r2SCAN+rVV10//rev-vdW-DF2 gives Al(CH3)2Cl(a) → Al(CH3)2(a) + Cl(a) on Al-terminated RuAl(100) predosed to a coverage of 13.0 F atoms/nm² (surface cell area 1.07 nm²) (remark: the same calculation in rev-vdW-DF2 missed its lab check on clean surfaces' barriers; the layer rearranges into a higher form than its reference, and a lower one may exist; it binds differently on the clean surface) a ΔΔE_TS (covered − clean, each vs. gas phase) of -0.01 eV. optB88-vdW//rev-vdW-DF2 predicts that the reaction Al(CH3)3* → Al(CH3)2* + CH3* on Al/Rh-terminated RhAl(110) precovered with 7.9 CH3 per nm² (1.01 nm² cell) (remark: the same calculation in rev-vdW-DF2 missed its lab check on clean surfaces' barriers; the barrier may be too high, as the path starts above the reactants' lowest state; it binds differently on the clean surface; the clean surface's value is doubtful) has a ΔΔE_TS (covered − clean, each vs. gas phase) of 2.57 eV. rev-vdW-DF2 gives Mo–Cl bond scission in surface-bound Mo((CH3)3CN)2Cl2, yielding Mo((CH3)3CN)2Cl* and Cl*, on a (110) molybdenum surface with 14.3 coadsorbed Al atoms per nm² (surface cell area 1.75 nm²) (remark: this method missed its lab check on clean surfaces' barriers; the clean surface's value is doubtful) a ΔΔE_TS (covered − clean, each vs. gas phase) of 2.91 eV. rev-vdW-DF2 predicts that the reaction AlH(CH3)2* → AlH(CH3)* + CH3* on Al-terminated Al3Ti(110) precovered with 10.0 Cl per nm² (1.4 nm² cell) (remark: this method missed its lab check on clean surfaces' barriers; the layer has a lower arrangement that the search missed; the surface itself rearranges; may include a further rebuilding of the surface; only an estimate, as no saddle converged; it binds differently on the clean surface; the clean surface's value is doubtful) has a ΔΔE_TS (covered − clean, each vs. gas phase) of 1.19 eV. r2SCAN+rVV10//rev-vdW-DF2 gives the decomposition of CCCHCCC* to CCHCC* + C2* on the (110) face of IrAl terminated by both aluminum and iridium and carrying 15.6 Al adatoms per square nanometer (surface cell area 1.02 nm²) (remark: the same calculation in rev-vdW-DF2 missed its lab check on clean surfaces' barriers; the barrier may be too high, as the path starts above the reactants' lowest state) a ΔΔE_TS (covered − clean, each vs. gas phase) of 0.56 eV. r2SCAN+rVV10//rev-vdW-DF2 gives AlCl3* → AlCl2* + Cl* on Al/Ni-terminated NiAl(110) with 3.7 Cp/nm² preadsorbed (surface cell area 1.64 nm²) (remark: the same calculation in rev-vdW-DF2 missed its lab check on clean surfaces' barriers; the saddle has no imaginary mode on a rigid slab; it binds differently on the clean surface; the clean surface's cell may differ in width) a ΔΔE_TS (covered − clean, each vs. gas phase) of 1.29 eV. RPBE//rev-vdW-DF2 gives the reaction Ru(cymene)(tmm)* → Ru(cyclo[C(C(CH3)2)CHCHC(CH3)CHCH])(tmm)* + H* on Ru(0001) precovered with 1.9 tmm per nm² (1.59 nm² cell, cymene: p-cymene, tmm: trimethylenemethane) (remark: the barrier may be too high, as the path starts above the reactants' lowest state; it binds differently on the clean surface) a ΔΔE_TS (covered − clean, each vs. gas phase) of 2.34 eV. optB88-vdW//rev-vdW-DF2 predicts that the reaction NiCp(NO)* → Ni(cyclo[CCHCHCHCH])(NO)* + H* on Si-terminated NiSi2(111) precovered with 7.8 H per nm² (surface cell area 1.15 nm²) (remark: the same calculation in rev-vdW-DF2 missed its lab check on clean surfaces' barriers; the surface itself rearranges; the layer rearranges into a higher form than its reference, and a lower one may exist; it binds differently on the clean surface) has a ΔΔE_TS (covered − clean, each vs. gas phase) of 1.37 eV. RPBE//rev-vdW-DF2 predicts that the elementary reaction TiBr4* → TiBr3* + Br* on the Si-terminated (111) surface of C54-phase TiSi2 at a preadsorbed I coverage of 5.9 nm⁻² (surface cell area 1.36 nm²) (remark: the layer has a lower arrangement that the search missed; the layer rearranges into a higher form than its reference, and a lower one may exist; only an estimate, as no saddle converged; it binds differently on the clean surface) has a ΔΔE_TS (covered − clean, each vs. gas phase) of 0.36 eV. RPBE//rev-vdW-DF2 gives the surface reaction SiH2I2* → SiH2I* + I* over Si-terminated TaSi2(10-12) with a preadsorbed I density of 6.5 per nm² (surface cell area 1.53 nm²) (remark: the barrier may be far too high, as the path may not begin at the reactant's lowest pose; the layer rearranges into a higher form than its reference, and a lower one may exist; the search may have missed a lower arrangement of the layer; it binds differently on the clean surface) a ΔΔE_TS (covered − clean, each vs. gas phase) of 3.59 eV. rev-vdW-DF2 predicts that the reaction Si2Cl6* → SiCl2SiCl3* + Cl* on Si-terminated Mo3Si(110) precovered with 7.4 Cl per nm² (1.35 nm² cell) (remark: this method missed its lab check on clean surfaces' barriers; the barrier may be too high, as the path starts above the reactants' lowest state; the layer rearranges into a higher form than its reference, and a lower one may exist; it binds differently on the clean surface; the clean surface's value is doubtful) has a ΔΔE_TS (covered − clean, each vs. gas phase) of 2.33 eV. r2SCAN+rVV10//rev-vdW-DF2 gives the Si3H8* + Cl* → SiH3SiH2SiH2* + HCl* reaction on Co/Si-terminated CoSi(100) predosed to 8.5 Cl per nm² (surface cell area 1.17 nm²) (remark: the same calculation in rev-vdW-DF2 missed its lab check on clean surfaces' barriers; the barrier may be too high, as the path starts above the reactants' lowest state; the surface itself rearranges; the layer rearranges into a higher form than its reference, and a lower one may exist; the slab's lower magnetic state isn't used; it binds differently on the clean surface) a ΔΔE_TS (covered − clean, each vs. gas phase) of 5.87 eV. r2SCAN+rVV10//rev-vdW-DF2 predicts that the reaction Ir(MeCp)(cod)* + O* → Ir(cyclo[C(CH2)CHCHCHCH])(cod)* + OH* on Ir(111) precovered with 5.0 O per nm² (1.61 nm² cell, cod: 1,5-cyclooctadiene) (remark: the same calculation in rev-vdW-DF2 missed its lab check on clean surfaces' barriers; the clean surface's cell may differ in width) has a ΔΔE_TS (covered − clean, each vs. gas phase) of 0.52 eV. RPBE//rev-vdW-DF2 predicts that the reaction Si3H8* + Cl* → SiH3SiH2SiH2* + HCl* on Si-terminated MnP-type RhSi(011) (axes b < a < c) precovered with 7.6 Cl per nm² (surface cell area 1.58 nm²) (remark: the layer rearranges into a higher form than its reference, and a lower one may exist; it binds differently on the clean surface; the clean surface's value is doubtful) has a ΔΔE_TS (covered − clean, each vs. gas phase) of 2.77 eV. r2SCAN+rVV10//rev-vdW-DF2 gives the reaction IrF2* + H* → IrF* + HF* on Si-terminated IrSi(011) (axes b < a < c) precovered with 10.2 F per nm² (1.57 nm² cell) (remark: the same calculation in rev-vdW-DF2 missed its lab check on clean surfaces' barriers; the layer has a lower arrangement that the search missed; the surface itself rearranges; the search may have missed a lower arrangement of the layer; may include a further rebuilding of the surface; the clean surface's value is doubtful; the top lies below the separated reactants or products) a ΔΔE_TS (covered − clean, each vs. gas phase) of 0.92 eV. RPBE//rev-vdW-DF2 gives CoCl2* dissociation to CoCl* and Cl* on the Al/Co-terminated CoAl(110) surface with 17.6 preadsorbed Co atoms per nm² (surface cell area 0.91 nm²) (remark: the barrier may be too high, as the path starts above the reactants' lowest state; may include the slab's own magnetism; the clean surface's value is doubtful) a ΔΔE_TS (covered − clean, each vs. gas phase) of 0.00 eV. r2SCAN+rVV10//rev-vdW-DF2 gives the reaction Ni(dmap)2* → Ni(dmap)* + dmap* on Ni/Si-terminated NiSi(111) precovered with 7.8 Ni per nm² (1.54 nm² cell, dmap: 1-dimethylamino-2-propoxide) (remark: the same calculation in rev-vdW-DF2 missed its lab check on clean surfaces' barriers; the barrier may be too high, as the path starts above the reactants' lowest state; the clean surface was searched harder than the layer; DFT didn't follow the whole path; it binds differently on the clean surface) a ΔΔE_TS (covered − clean, each vs. gas phase) of 1.33 eV. RPBE//rev-vdW-DF2 gives the reaction Cu(P(CH3)3)(acac)* → Cu(CH3C(O)CHC(CH2)O)(P(CH3)3)* + H* on Al-terminated θ-CuAl2(001) precovered with 21.9 Cu per nm² (1.83 nm² cell, acac: acetylacetonate) (remark: the surface itself rearranges; counts from the reactant's rearranged layer; the top may be too high, as its layer is in a higher form than the reactant's; the layer is metastable; the clean surface was searched harder than the layer; it binds differently on the clean surface) a ΔΔE_TS (covered − clean, each vs. gas phase) of 0.83 eV. rev-vdW-DF2 gives Al(CH3)3Br(a) → Al(CH3)3(a) + Br(a) on Al-terminated Al3Ta(110) predosed to a coverage of 8.6 C atoms/nm² (surface cell area 1.4 nm²) (remark: this method missed its lab check on clean surfaces' barriers; the layer has a lower arrangement that the search missed; the surface itself rearranges; counts from the reactant's rearranged layer; may include a further rebuilding of the surface; the clean surface's value is doubtful) a ΔΔE_TS (covered − clean, each vs. gas phase) of -0.51 eV. rev-vdW-DF2 gives the reaction Mo((CH3)3CN)2(N(CH3)2)2* → Mo(CH3C(CH2)(CH3)N)((CH3)3CN)(N(CH3)2)2* + H* on Si-terminated tetragonal MoSi2(112) precovered with 4.8 H per nm² (surface cell area 1.65 nm²) (remark: this method missed its lab check on clean surfaces' barriers; it binds differently on the clean surface) a ΔΔE_TS (covered − clean, each vs. gas phase) of 0.15 eV. RPBE//rev-vdW-DF2 predicts that the reaction Al(C2H5)3* → Al(C2H5)2* + C2H5* on Al-terminated γ-TiAl(110) precovered with 3.7 N(CH3)2 per nm² (1.37 nm² cell) (remark: the barrier may be far too high, as the path may not begin at the reactant's lowest pose; the layer rearranges into a higher form than its reference, and a lower one may exist; getting through the layer probably has a higher barrier; it binds differently on the clean surface) has a ΔΔE_TS (covered − clean, each vs. gas phase) of 1.99 eV. RPBE//rev-vdW-DF2 gives Rh(acac)(CO)2(a) → Rh(CH3C(O)CHC(CH2)O)(CO)2(a) + H(a) over Rh(111) with 11.4 nm⁻² of preadsorbed Al (1.57 nm² cell, acac: acetylacetonate) (remark: the layer has a lower arrangement that the search missed; the surface itself rearranges; the search may have missed a lower arrangement of the layer; it binds differently on the clean surface; further bonds break past the saddle) a ΔΔE_TS (covered − clean, each vs. gas phase) of -0.75 eV. rev-vdW-DF2 gives the reaction H2* → 2 H* on Ru/Si-terminated CsCl-type RuSi(110) precovered with 6.2 P per nm² (surface cell area 0.97 nm²) (remark: this method missed its lab check on clean surfaces' barriers; it binds differently on the clean surface) a ΔΔE_TS (covered − clean, each vs. gas phase) of 0.88 eV. rev-vdW-DF2 gives the elementary step Si2H6(ads) + Cl(ads) → SiH3SiH2(ads) + HCl(ads) on tetragonal WSi2(112) (Si termination) precovered with 8.0 Cl nm⁻² (surface cell area 1.24 nm²) (remark: this method missed its lab check on clean surfaces' barriers; the layer has a lower arrangement that the search missed; the barrier may be too high, as the path starts above the reactants' lowest state; the surface itself rearranges; the layer rearranges into a higher form than its reference, and a lower one may exist; may include a further rebuilding of the surface) a ΔΔE_TS (covered − clean, each vs. gas phase) of 1.63 eV.